compound & space group & method & result \\
\hline
Al5Ga3N4P4 & P1 & HSE & ⟨d$_{NN}$⟩ for Al 1.928 Å \\
Al$_2$As$_3$In$_3$NSb & Cm & r²SCAN & ⟨d$_{NN}$⟩ for Al 1.878 Å; ⟨d$_{NN}$⟩ for In 2.532 Å \\
Al$_3$Ga$_2$N$_4$P$_2$Sc & Cm & r²SCAN & ⟨d$_{NN}$⟩ for Al 1.902 Å; ⟨d$_{NN}$⟩ for Sc 2.071 Å \\